{"compound": "amorphous Al2O3 with 7.2 OH per nm²", "system": "reaction O-H* + Hf(NMe2)4 → O-Hf(NMe2)3* + HNMe2 (Hf(NMe2)4 = tetrakis(dimethylamido)hafnium) at a full inhibitor layer of bis(dimethylamino)dimethylsilane (bound by SiMe2(NMe2)2 + H* → SiC4H12N* + C2H7N; 1.8 per nm²), 1.11 nm² cell", "method": "r²SCAN+rVV10", "remark": "not checked against measurements; one patch of a glass that a learned potential made; the slab has a lower form; the top may be a constrained point on the way into the layer", "transition-state level, with the zero of energy at the separated reactants [eV]": -0.32, "surface reaction barrier starting from the adsorbed state [eV]": 0.33}
{"compound": "H₂O on the bare In₀.₅Ga₀.₅As(110) surface", "system": "molecular adsorption, coverage 0.69 nm⁻²", "method": "RPA@PBEsol//r²SCAN+rVV10", "remark": "this method missed its lab check; the alloy is an ordered stand-in", "electronic adsorption energy ΔE_ads, exothermic negative [eV]": -0.72}
{"compound": "orthorhombic zirconium disilicide", "space_group": "Cmcm, No. 63", "system": "Co_Si, Wyckoff 4c site of Si, shortest interatomic distance 2.39 Å (to Si)", "method": "r²SCAN", "remark": "not checked against measurements; it's magnetic in only some functionals", "formation energy above that of the most favorable Co site, at the Zr-rich extreme where the formation energy of a native defect falls to zero [eV]": 0.00, "formation energy above that of the most favorable Co site, at the Si-rich extreme where the formation energy of a native defect falls to zero [eV]": 1.82, "formation energy above that of the most favorable Co site, for chemical potentials at the middle of their allowed range [eV]": 0.00}
{"compound": "cubic indium(III) phosphide", "space_group": "F-43m, No. 216", "system": "(P_In + Hᵢ) complex, lowest-energy configuration for each charge state", "method": "r²SCAN", "lowest eigenvalue of the elastic dipole tensor in charge state +1, with the Fermi level at the VBM (positive for lattice expansion) [eV]": -4.3, "middle eigenvalue of the elastic dipole tensor, charge state +1, E_F at the valence band maximum (positive for lattice expansion) [eV]": -4.3, "largest principal elastic dipole component, q = +1, Fermi level referenced to and set at the VBM (positive sign for lattice dilation) [eV]": 5.9}
{"compound": "amorphous SiO₂ surface with an OH density of 4.1 nm⁻²", "system": "reaction PH2(tBu) → C4H10P* + H* (by P-H scission, with the H going to the surface's O, opening one of the surface's Si-O bonds; PH2(tBu) = (tert-butyl)phosphine), surface cell area 1.45 nm²", "method": "ωB97M-V//r²SCAN+rVV10", "remark": "r2SCAN+rVV10 missed its lab check on barriers; a lower path may exist; one patch of a glass that a learned potential made; the slab has a lower form", "surface reaction barrier starting from the adsorbed state [eV]": 2.70, "transition-state level, with the zero of energy at the separated reactants [eV]": 1.86}
{"compound": "dissociative electron ionisation of an isolated AsO₂H molecule giving neutral AsO₂, H⁺ and 2 outgoing electrons", "method": "r²SCAN-D4//ωB97X-D3(BJ)", "remark": "not checked against measurements", "thermodynamic threshold energy at 0 K [eV]": 15.89}
{"compound": "gaseous Ir(acac)(C4H6)", "system": "name: (acetylacetonato)(butadiene)iridium", "method": "r²SCAN-D4//ωB97X-D3(BJ)", "remark": "not checked against measurements", "VIE [eV]": 7.10, "IP_ad [eV]": 6.89, "electron affinity (adiabatic) [eV]": 0.33, "vertical electron detachment energy of the anion [eV]": 0.49}
{"compound": "RhAl", "space_group": "Pm-3m", "system": "off-center N on Rh's site", "method": "LAK + defect scattering theory", "remark": "not checked against measurements", "Δρ_0/c in the dilute limit [μΩ cm per at.%]": 19.8}
{"compound": "Mo/Si-terminated tetragonal MoSi₂(110) with one Mo atom at 0.1 Å depth replaced by Pt", "method": "RPBE on rescaled rev-vdW-DF2 geometries", "remark": "the same calculation in rev-vdW-DF2 missed its lab check on pure metals", "Pt_Mo defect formation energy with chemical potentials from solid Pt and solid Mo [eV]": -1.22, "ΔE_seg (this site minus the equivalent site at 4.6 Å depth) [eV]": -3.07}
{"compound": "layered hexagonal (held flat) AlN with Mg on 25% of the cation sites and Ti on 25% of the cation sites", "system": "stress-free, one quasi-random Al24Mg12Ti12N48 cell", "method": "HSE06 on r²SCAN+rVV10 geometries", "remark": "this method missed its lab check", "calculated electronic band gap (counting any defect levels) [eV]": 1.76}
{"compound": "amorphous In-Ga-Zn-O (In:Ga:Zn = 2:1:3)", "system": "O atom (neighbours Zn at 1.91 Å (which has 4 O), Zn at 1.97 Å (4 O), Zn at 2.01 Å (4 O), Ga at 2.15 Å (5 O); 2.49 Å from the defect) at interstitial H (charge 0; as H on metal; nearest metals Zn at 1.7 Å, In at 2.0 Å, Zn at 2.8 Å, Zn at 2.9 Å and Zn at 3.0 Å)", "method": "LAK on r²SCAN geometries", "remark": "a learned potential made the glass; the structure isn't a minimum in HSE06; this form is never the stable one in HSE06", "integrated s spin density within the atom's PAW sphere [electrons]": 0.003, "p-orbital spin population in the atom's PAW sphere [electrons]": 0.087}
{"compound": "gas-phase dissociation SiCpMe → SiMe + Cp", "method": "CCSD(T)//ωB97X-D3(BJ)", "remark": "not checked against measurements", "dissociation energy at 0 K [eV]": 3.02}
{"compound": "gas-phase dissociation Ir(hfac) → Ir + hfac", "system": "hfac: hexafluoroacetylacetonato", "method": "PBE0-D3(BJ)//ωB97X-D3(BJ)", "remark": "not checked against measurements; includes a large, rough spin-orbit shift", "dissociation energy at 0 K [eV]": 3.44}
{"compound": "amorphous In-Ga oxide (In:Ga = 2:1)", "system": "Ga atom (bonded to 4 O at 1.81 to 1.88 Å) (the higher in coupling of 2 such), defect-free, quenched sample 2", "method": "r²SCAN with semicore states", "remark": "such values missed their lab check; a learned potential made the glass", "NQCC C_Q for Ga-71 [MHz]": 33.1}
{"compound": "polar orthorhombic Hf₀.₅Zr₀.₅O₂ (space group 29) with cation-site Ga at 18.8% and compensating O vacancies on 4.69% of the O sublattice", "system": "fully relaxed Hf₁₃Zr₁₃Ga₆O₆₁ supercell, one special quasi-random structure", "method": "HSE", "remark": "not checked against measurements", "a [Å]": 5.234, "b-axis lattice parameter [Å]": 5.016, "lattice parameter c [Å]": 5.071}
{"compound": "aqueous-phase conversion of [NbF₅(OH)]⁻ to [NbOF₅]²⁻ with release of H⁺", "method": "PBE0-D3(BJ)/SMD//B3LYP-D4 with no outer waters and a literature proton hydration energy", "remark": "the same calculation in ωB97M-V/SMD missed its lab check; the method's mean absolute error on like measurements is 4.1 log units", "pKa (25 °C)": 5.6}
{"compound": "cuprite copper(I) oxide", "system": "Sn_Cu", "method": "DD-RSH-CAM", "remark": "this charge state isn't settled", "r_min(Sn–O), charge state q = +1 [Å]": 2.17, "displacement of Sn from the lattice site in charge state +1 [Å]": 0.03, "r_min(Sn–O), charge state q = 0 [Å]": 2.28, "displacement of Sn from the lattice site in charge state 0 [Å]": 0.01}
{"compound": "a-HfO₂ on a-In₃GaZn₂O₈", "system": "O atom (bonded to 1 Zn at 1.94 Å and 2 Hf at 2.03 to 2.15 Å; 0.1 Å into the amorphous HfO2 from the interface) in a stack", "method": "r²SCAN ΔSCF on HSE06 geometries", "remark": "atoms' shifts narrowly missed their lab check; one small model of the interface; includes this model's interface dipole", "O 1s CLS vs. mean BE inside a-In₃GaZn₂O₈ [eV]": -0.15}
{"compound": "SrTiO₃ (perovskite, 4 f.u. cell, 3 Ba in place of Sr)", "system": "lowest arrangement found, (001) film clamped to the lattice of SrMoO3, space group Pm, pseudocubic axes a ≤ b, single domain at 0 K and fixed strain", "method": "DFT-LDA", "remark": "the same calculation in r2SCAN+rVV10 missed its lab check; functionals disagree over twofold along one direction; for one orientation of the dopants; the cell is polar, so this may be a frozen ferroelectric's response; omits the quantum motion that keeps real SrTiO3 non-polar", "smallest eigenvalue of the static dielectric tensor": 78.0, "intermediate principal static dielectric constant": 157, "maximum static dielectric eigenvalue ε_max": 203}
{"compound": "gas-phase EI fragmentation HfCl₃(NCO) + e⁻ → [HfCl₂(NCO)]⁺ + Cl + 2e⁻", "method": "B2GP-PLYP-D3(BJ)//ωB97X-D3(BJ)", "remark": "not checked against measurements", "thermodynamic threshold energy at 0 K [eV]": 12.84}
{"compound": "monoclinic IGZO", "space_group": "P2/m, No. 10", "system": "(N_O + Zn_Ga) complex, Ga and Zn ordered in rows, charge +3, spin 1/2, on the O site with 1 Ga and 3 In at a mean 2.15 Å, about C1 symmetry, nucleus: In with 5 O at 2.05 to 2.27 Å and 1 N at 2.28 Å, 2.28 Å from the atom with the most spin", "method": "HSE", "remark": "the isotropic part lacks core polarization", "¹¹⁵In isotropic hyperfine constant [MHz]": 56.1, "axial component of the ¹¹⁵In hyperfine tensor, (A∥ − a_iso)/2 [MHz]": 9.17}
{"compound": "wz-AlN with a cation-site Y concentration of 8.33%", "system": "(0001) growth plane, -1% biaxial strain, disorder represented by a single quasi-random Al₄₄Y₄N₄₈ supercell", "method": "DFT-LDA", "remark": "the same calculation in r2SCAN+rVV10 missed its lab check", "thickness-mode electromechanical coupling coefficient kt² [%]": 8.1}
{"compound": "β-Si3N4", "space_group": "P63/m", "system": "Zn on Si's site, charge -2, no free-carrier scattering, averaged over directions", "method": "r²SCAN + T-matrix and Boltzmann transport", "remark": "this method missed its lab check on dopants that give free carriers; the defect's scattering is probably a little low; may not be converged in the phonon mesh; this method makes the pure crystal's conductivity far too high", "κ_L at 300 K with 1 × 10¹⁷ defects/cm³ [W/(m·K)]": 204, "phonon heat conductivity for 1 × 10¹⁸ defects per cubic centimetre at 300 K [W/(m·K)]": 197, "κ_lat(300 K) at a defect concentration of 1×10¹⁹ cm⁻³ [W/(m·K)]": 157, "k_ph (300 K, defect conc. 1e20 cm⁻³) [W/(m·K)]": 78.1}
{"compound": "N_Se in free-standing monolayer 2H-WSe₂", "method": "HSE", "remark": "not checked against measurements", "neutral defect formation energy referenced to N₂ gas and solid Se [eV]": 1.60}
{"compound": "O-precovered Ru(10-15) (11.8 × 10¹⁴ O cm⁻²): H₂* → 2 H*", "system": "supercell area of 1.35 nm²", "method": "harmonic transition-state theory on optB88-vdW//rev-vdW-DF2", "remark": "the same calculation in rev-vdW-DF2 missed its lab check on clean surfaces' barriers; the search may have missed a lower arrangement of the layer; no saddle, and the path may rise further", "log10 of the forward rate coefficient in s⁻¹ at 200 °C": 10.5, "log10 of the forward rate coefficient in s⁻¹ at 300 °C": 10.9, "log10 of the forward rate coefficient in s⁻¹ at 400 °C": 11.2, "log10 of the reverse rate coefficient in s⁻¹ per surface site at 300 °C, for unit coverages of the reacting species": 13.1, "log10 of the reactive uptake coefficient at 300 °C, excluding site blocking by the layer": -2.3}
{"compound": "diamond cubic silicon", "space_group": "Fd-3m, No. 227", "system": "Ni_Si, charge +1, spin 1/2, about C3v symmetry, nucleus: Si with 4 Si at 2.35 to 2.36 Å, 5.87 Å from the atom with the most spin, mean of 3 alike", "method": "DD-PBE0 on HSE06 geometries", "remark": "sensitive to the k-mesh; the isotropic part lacks core polarization", "isotropic HFCC of ²⁹Si [MHz]": -12.6, "²⁹Si anisotropic hyperfine parameter b (with A∥ = a + 2b) [MHz]": -4.00}
{"compound": "O vacancy near the interface of orthorhombic HfO₂(100) on amorphous SiO₂", "system": "0.7 Å into the orthorhombic HfO2 from interface 1, total charge 0, reaction: among the atoms of the O vacancy + H2, a step that breaks O-Si and forms Hf-O and Hf-H", "method": "r²SCAN", "remark": "one path at one site in one model; a more direct path may be much lower; a doubtful saddle; no saddle lies above both ends; not checked against measurements", "E_a,rev [eV]": 1.21}
{"compound": "a 4-atom Ni cluster on bare AlN(10-10)", "system": "lowest form found, unreacted with the surface", "method": "GGA-PBEsol", "remark": "the same calculation in r2SCAN+rVV10 missed its lab check", "energy gain per atom on clustering of isolated adatoms (positive if clustering is favourable) [eV]": 0.84, "dissociation energy for loss of one atom as an isolated adatom [eV]": 1.06, "energy per metal atom referenced to the bulk phase of the metal [eV]": 1.28, "per-atom atomization energy of the supported cluster, to free atoms and the bare surface [eV]": 4.17, "reaction energy for dissociation into adsorbed fragments of 2 and 2 atoms [eV]": 1.13}
{"compound": "amorphous Ga₂O₃", "system": "O atom (of a hydroxyl; neighbours Ga at 2.01 Å (which has 5 O), Ga at 2.07 Å (5 O); H at 0.974 Å; 0.97 Å from the defect) at interstitial H (charge +1; as a hydroxyl; nearest metals Ga at 2.5 Å, Ga at 2.6 Å, Ga at 2.6 Å, Ga at 3.2 Å and Ga at 3.3 Å)", "method": "HSE06 ΔSCF on r²SCAN geometries", "remark": "a learned potential made the glass; without the cell's charged background, about 0.2 eV higher per unit of positive charge", "O 1s core-level shift (CLS) from the mean O binding energy in the pristine film [eV]": 1.19}
{"compound": "a Si dangling bond (backed by two Si and one Ge) with N in place of the Si near the interface of HfO2/SiO2 on Si0.75Ge0.25(001) strained to Si", "system": "0.5 Å into the Si0.75Ge0.25 from interface 1, the upper (001) face of Si0.75Ge0.25 against SiO2", "method": "HISS", "remark": "one site in one model; shallow levels aren't counted", "thermodynamically stable charge state for all Fermi levels in the Si₀.₇₅Ge₀.₂₅ gap [e]": 0.00}
{"compound": "free-standing (111) slab of monoclinic (P21/c) ZrO₂ with 5 cation layers", "system": "peroxide-type oxygen adsorption on both sides, 4 O per side per 49 Å² cell", "method": "PBEsol on r²SCAN+rVV10 geometries", "remark": "not checked against measurements", "γ_surf (mean of both faces, relative to the crystal and free O2 at 0 K) [J m-2]": 1.72, "energy above the monoclinic bulk (space group P21/c), with O₂ referenced to the free molecule at 0 K [meV per cation]": 531.7, "E_ads per O bound as peroxide (vs. bare film + O₂, negative if favorable) [eV]": 0.340, "absolute electrostatic potential energy difference between the vacuum regions on either side of the slab [eV]": 0.00}
{"compound": "amorphous In-Ga-Zn-O (In:Ga:Zn = 4:1:1)", "system": "O atom (bonded to 4 In; 2.56 Å from the defect) at interstitial H (charge -1; as H on metal; nearest metals In at 1.8 Å, In at 2.0 Å, In at 2.4 Å, In at 3.2 Å and In at 3.6 Å)", "method": "LAK on r²SCAN geometries", "remark": "such values missed their lab check; a learned potential made the glass; the structure isn't a minimum in HSE06; usually not the lowest form at this charge; includes a lasting rearrangement of the glass", "C_Q(¹⁷O) [MHz]": -1.24}